Formula & Symmetry & System & Functional & Remark & Result \\
\hline
Ge4SeS3 & P-1 & I_{Se} center, ordered structure, atoms exchanged with the bulk elements & rev-vdW-DF2 with HSE06 band edges & not checked against measurements & formation energy with Fermi level in mid gap 0.94 eV; most stable charge with Fermi level in mid gap 1 e \\
O-site vacancy in amorphous quaternary In–Ga–Zn–O, In:Ga:Zn = 2:1:2 & - & E_F − E_CBM = 0, Δμ = 0 with respect to ½O2 & HISS & a learned potential made the glass; not checked against measurements & standard deviation over sites of the formation energy (charge +2) 0.64 eV \\
product complex (PC) of the gas-phase ligand-exchange reaction SnCl4 + Al(N(CH3)2)3 ⟶ Sn(N(CH3)2)Cl3 + Al(N(CH3)2)2Cl & - & in the singlet electronic state & ωB97X-D3(BJ) & - & Al-Cl distance (bond that the reaction forms) 2.12 Å; Al-Cl Mayer bond order (bond that the reaction forms) 1.17 \\
perovskite-phase LaLuO3 & - & (111) film at 0% biaxial strain, space group Pnma, pseudocubic axes a ≤ b ≤ c, single domain at 0 K and fixed strain & LDA & not checked against measurements & permittivity between fields of ±1 MV/cm (normal to the film) 30.7; polarization induced by 1 MV/cm (normal to the film) 2.63 μC/cm²; energy density stored at 1 MV/cm (normal to the film) 1.32 J/cm³ \\
SiCl4 on CoSi(100) (Co/Si termination) precovered by 1,4-diisopropyl-1,4-diazabutadiene at 0.6 per nm² & - & 1.56 nm² cell, iPr-dad: 1,4-diisopropyl-1,4-diazabutadiene & rev-vdW-DF2 & this method missed its lab check on clean surfaces & adsorption energy (negative if bound) -0.69 eV \\
the aqueous cleavage of the Si-N bond of Si(NH2)3-NHSi(OH)3 (a cluster model of silicon nitride) by HF with H3O⁺ & - & 3 further explicit waters, etchant at 1 mol/L, its parts already together, associative path & ωB97M-V/SMD//B3LYP-D4 & this method missed its lab check & electronic energy of the reactant complex relative to the separated reactants -117.5 kJ/mol; electronic energy of the first transition state relative to the separated reactants (Si-F forms) -106.2 kJ/mol; electronic energy of the first intermediate relative to the separated reactants (adduct) -216.9 kJ/mol; electronic energy of the second transition state relative to the separated reactants (Si-O forms) -167.1 kJ/mol; electronic energy of the second intermediate relative to the separated reactants (adduct) -178.4 kJ/mol; electronic energy of the third transition state relative to the separated reactants (H transfer) -165.9 kJ/mol \\
zinc-blende GaP & F-43m & O_{P}–V_{Ga} complex, defect charge of -2 & r²SCAN & such values missed their lab check, which had only other elements; one k-point can split like atoms by about 0.3 eV & initial-state Ga 2p binding-energy shift from the perfect crystal (mean over 3 atoms 2.6 Å from the defect's centre) 0.13 eV; initial-state P 2p binding-energy shift from the perfect crystal (one atom 2.9 Å from the defect's centre) -1.41 eV; initial-state P 2p binding-energy shift from the perfect crystal (mean over 2 atoms 3.0 Å from the defect's centre) -1.42 eV; initial-state Ga 2p binding-energy shift from the perfect crystal (mean over 6 atoms 4.0 Å from the defect's centre) -0.77 eV; initial-state P 2p binding-energy shift from the perfect crystal (mean over 3 atoms 4.6 Å from the defect's centre) -0.39 eV \\
gas-phase ligand-exchange reaction GeH4 + SiCl4 → GeH3Cl + SiHCl3 & - & - & ωB97X-D3(BJ) & - & Ge-Cl distance (new bond in the first product) 2.15 Å; Ge-Cl Mayer bond order (new bond in the first product) 1.01; Hirshfeld charge on the Ge in the first product 0.33 e; Si-H distance (new bond in the second product) 1.47 Å; Si-H Mayer bond order (new bond in the second product) 0.94; Hirshfeld charge on the Si in the second product 0.35 e \\